Formula	Space group	Theory	Remark	Ba$_{2}$SrTi$_{3}$O$_{9}$–Ba$_{2}$SrHf$_{3}$O$_{9}$ mixing energy (Cmmm endmembers as reference) [meV/atom]
Ba$_{2}$HfO$_{9}$SrTi$_{2}$	Cmmm, no. 65	DFT-HSE06	doubtful: it includes the strain energy of another functional's geometry	9.126